When shandite-type Rh3In2S2 is calculated with r²SCAN, the L* (CIELAB colour) is 73, the CIELAB a* is 3, the CIE 1976 b* coordinate is 5 and the metric chroma C*_ab is 6. When NaCa3OsO6 in R-3c, No. 167 is calculated with r²SCAN, the effective mass of electrons is 6.60 mₑ. When Y4AgInO in Cmcm is calculated with r²SCAN, the volume per atom is 24.2 Å³ per atom. We ran r²SCAN on CsEuW2O8 in C2/c and found that its tungsten 5d occupation number per atom is 3.1, its DOS-weighted average of E − E_VBM over occupied W 5d states is -3.79 eV, its oxygen 2p occupation number per atom is 4.8 and its DOS-weighted average of E − E_VBM over occupied O 2p states is -2.10 eV.